DFT results

With r²SCAN+rVV10, we obtain for Pca2₁ ZrO₂ with Si on 12.5% of cation sites, the dopants filling neighbouring cation planes one after another along a (fully relaxed Zr₂₈Si₄O₆₄ supercell, single-domain, x_1 along the long axis and x_3 along P, with P referenced to fluorite) a clamped-ion elastic constant C33 of 439 GPa. With r²SCAN+rVV10, we obtain for wurtzite AlN with Sc on 41.7% of the cation sites ((0001) film at 0% biaxial strain, one quasi-random Al28Sc20N48 cell, single domain) a clamped-ion elastic constant C33 of 338 GPa. Calculations on Al,Ta-codoped polar orthorhombic ZrO₂ (Pca2₁) with 6.25% Al and 6.25% Ta on the cation sites (single-domain (001) epitaxial film at -2% in-plane biaxial strain, single Zr₂₈Al₂Ta₂O₆₄ SQS, 1 ∥ long axis, 3 ∥ polarization defined relative to the fluorite phase) with r²SCAN+rVV10 yield a clamped-ion elastic constant C33 of 444 GPa. With r²SCAN+rVV10, we obtain for polar orthorhombic (space group No. 29) ZrO₂ co-substituted with La (6.25% of cation sites) and Y (6.25% of cation sites) plus compensating O-site vacancies (3.12% of O sites) (at zero stress, single quasirandom Zr₂₈La₂Y₂O₆₂ supercell without domain walls, tensor axes: 1 long axis, 3 along P (P = 0 in fluorite)) (remark: the polar phase is strongly distorted) a clamped-ion elastic constant C33 of 415 GPa. With r²SCAN+rVV10, we obtain for wurtzite-structure GaN containing 33.3 at.% calcium and 16.7 at.% tantalum relative to total cations (zero external stress, random alloy modelled by one Ga₂₄Ca₁₆Ta₈N₄₈ SQS, no domain walls) a clamped-ion elastic constant C33 of 316 GPa. With r²SCAN+rVV10, we obtain for wurtzite Al0.75Sc0.25N with Ti on 12.5% of the cation sites and compensating vacancies on 4.17% of the cation sites (stress-free, one quasi-random Al28Sc12Ti6N48 cell, single domain) a clamped-ion elastic constant C33 of 352 GPa. With r²SCAN+rVV10, we obtain for vacancy-compensated Gd-doped Pca2₁ ZrO₂, Gd on 6.25% of cation sites and vacancies on 1.56% of O sites (single-domain (001) epitaxial film at -3% in-plane biaxial strain, single Zr₃₀Gd₂O₆₃ SQS, 1 ∥ long axis, 3 ∥ polarization defined relative to the fluorite phase) a clamped-ion elastic constant C33 of 462 GPa. With r²SCAN+rVV10, we obtain for La,P-codoped polar orthorhombic Hf₀.₅Zr₀.₅O₂ (Pca2₁) with 6.25% La and 6.25% P on the cation sites (at zero stress, single quasirandom Hf₁₄Zr₁₄La₂P₂O₆₄ supercell without domain walls, tensor axes: 1 long axis, 3 along P (P = 0 in fluorite)) (remark: the polar phase is strongly distorted; a more distorted form of the stress-free polar phase is lower) a clamped-ion elastic constant C33 of 445 GPa. With r²SCAN+rVV10, we obtain for polar orthorhombic (Pca21) ZrO2 with Tm on 12.5% of the cation sites and compensating vacancies on 3.12% of the O sites (stress-free, one quasi-random Zr28Tm4O62 cell, single domain, axis 1 the long one and 3 along the polarization as counted from fluorite) a clamped-ion elastic constant C33 of 422 GPa. Calculations on vacancy-compensated Gd-doped Pca2₁ HfO₂, Gd on 6.25% of cation sites and vacancies on 1.56% of O sites (single-domain (111) epitaxial film at +3% in-plane biaxial strain, single Hf₃₀Gd₂O₆₃ SQS, 1 ∥ long axis, 3 ∥ polarization defined relative to the fluorite phase) with r²SCAN+rVV10 yield a clamped-ion elastic constant C33 of 421 GPa. Calculations on Ga,Nb-codoped polar orthorhombic Hf₀.₅Zr₀.₅O₂ (Pca2₁) with 12.5% Ga and 12.5% Nb on the cation sites (at zero stress, single quasirandom Hf₁₂Zr₁₂Ga₄Nb₄O₆₄ supercell without domain walls, tensor axes: 1 long axis, 3 along P (P = 0 in fluorite)) with r²SCAN+rVV10 yield a clamped-ion elastic constant C33 of 449 GPa. Calculations on vacancy-compensated Ga-doped Pca2₁ ZrO₂, Ga on 6.25% of cation sites and vacancies on 1.56% of O sites (single-domain (111) epitaxial film at -1% in-plane biaxial strain, single Zr₃₀Ga₂O₆₃ SQS, 1 ∥ long axis, 3 ∥ polarization defined relative to the fluorite phase) with r²SCAN+rVV10 (remark: the polar phase is strongly distorted) yield a clamped-ion elastic constant C33 of 451 GPa. Calculations on Sc-doped wurtzite AlN with Sc on 45.8% of cation sites (zero external stress, random alloy modelled by one Al₂₆Sc₂₂N₄₈ SQS, no domain walls) with r²SCAN+rVV10 yield a clamped-ion elastic constant C33 of 325 GPa. With r²SCAN+rVV10, we obtain for Y,V-codoped polar orthorhombic ZrO₂ (Pca2₁) with 9.38% Y and 9.38% V on the cation sites (at zero stress, single quasirandom Zr₂₆Y₃V₃O₆₄ supercell without domain walls, tensor axes: 1 long axis, 3 along P (P = 0 in fluorite)) (remark: the polar phase is strongly distorted) a clamped-ion elastic constant C33 of 425 GPa. With r²SCAN+rVV10, we obtain for polar orthorhombic (Pca21) ZrO2 with Gd on 18.8% of the cation sites and compensating vacancies on 4.69% of the O sites (stress-free, one quasi-random Zr26Gd6O61 cell, single domain, axis 1 the long one and 3 along the polarization as counted from fluorite) (remark: the polar phase is strongly distorted; a more distorted form of the stress-free polar phase is lower; linear only in small strains) a clamped-ion elastic constant C33 of 412 GPa. With r²SCAN+rVV10, we obtain for polar orthorhombic (space group No. 29) ZrO₂ co-substituted with Gd (6.25% of cation sites) and Ge (3.12% of cation sites) plus compensating O-site vacancies (1.56% of O sites) (at zero stress, single quasirandom Zr₂₉Gd₂GeO₆₃ supercell without domain walls, tensor axes: 1 long axis, 3 along P (P = 0 in fluorite)) a clamped-ion elastic constant C33 of 425 GPa. Calculations on vacancy-compensated Al-doped Pca2₁ ZrO₂, Al on 18.8% of cation sites and vacancies on 4.69% of O sites (at zero stress, single quasirandom Zr₂₆Al₆O₆₁ supercell without domain walls, tensor axes: 1 long axis, 3 along P (P = 0 in fluorite)) with r²SCAN+rVV10 (remark: the polar phase is strongly distorted) yield a clamped-ion elastic constant C33 of 433 GPa. With r²SCAN+rVV10, we obtain for vacancy-compensated Al-doped Pca2₁ ZrO₂, Al on 6.25% of cation sites and vacancies on 1.56% of O sites (single-domain (111) epitaxial film at +2% in-plane biaxial strain, single Zr₃₀Al₂O₆₃ SQS, 1 ∥ long axis, 3 ∥ polarization defined relative to the fluorite phase) (remark: the polar phase is strongly distorted) a clamped-ion elastic constant C33 of 423 GPa. Calculations on polar orthorhombic (Pca21) ZrO2 with Al on 9.38% of the cation sites and V on 9.38% of the cation sites (stress-free, one quasi-random Zr26Al3V3O64 cell, single domain, axis 1 the long one and 3 along the polarization as counted from fluorite) with r²SCAN+rVV10 (remark: the polar phase is strongly distorted) yield a clamped-ion elastic constant C33 of 437 GPa. Calculations on polar orthorhombic (Pca21) Hf0.5Zr0.5O2 with Al on 12.5% of the cation sites, Si on 6.25% of the cation sites and compensating vacancies on 3.12% of the O sites (stress-free, one quasi-random Hf13Zr13Al4Si2O62 cell, single domain, axis 1 the long one and 3 along the polarization as counted from fluorite) with r²SCAN+rVV10 (remark: the polar phase is strongly distorted) yield a clamped-ion elastic constant C33 of 441 GPa. With r²SCAN+rVV10, we obtain for polar orthorhombic (Pca21) HfO2 with Mo on 12.5% of the cation sites and compensating vacancies on 6.25% of the cation sites (stress-free, one quasi-random Hf26Mo4O64 cell, single domain, axis 1 the long one and 3 along the polarization as counted from fluorite) a clamped-ion elastic constant C33 of 439 GPa. Calculations on vacancy-compensated Mg-doped Pca2₁ Hf₀.₅Zr₀.₅O₂, Mg on 3.12% of cation sites and vacancies on 1.56% of O sites (single-domain (001) epitaxial film at -2% in-plane biaxial strain, single Zr₁₆Hf₁₅MgO₆₃ SQS, 1 ∥ long axis, 3 ∥ polarization defined relative to the fluorite phase) with r²SCAN+rVV10 yield a clamped-ion elastic constant C33 of 451 GPa. Calculations on wurtzite GaN with La on 33.3% of the cation sites ((0001) film at +2% biaxial strain, one quasi-random Ga32La16N48 cell, single domain) with r²SCAN+rVV10 yield a clamped-ion elastic constant C33 of 298 GPa. With r²SCAN+rVV10, we obtain for polar orthorhombic (Pca21) Hf0.5Zr0.5O2 with Cd on 9.38% of the cation sites and compensating vacancies on 4.69% of the O sites (stress-free, one quasi-random Zr15Hf14Cd3O61 cell, single domain, axis 1 the long one and 3 along the polarization as counted from fluorite) (remark: the polar phase is strongly distorted; a more distorted form of the stress-free polar phase is lower) a clamped-ion elastic constant C33 of 432 GPa.